Calculations on the reaction H* + H* → H2(g) (recombinative desorption) at facing atoms of two dimer rows (Ge-H and Ge-H) on otherwise unpassivated Ge(001)-(2×1) (surface cell area 2.56 nm²) with r²SCAN+rVV10 yield a transition-state interatomic distance of the H–H bond made in the reaction of 1.16 Å, a TS bond length of the shorter of the two Ge–H bonds that are cleaved of 1.83 Å, a TS bond length of the longer of the two Ge–H bonds that are cleaved of 1.83 Å and a lower bound on the imaginary mode frequency at the first-order saddle point of 1320 cm^-1.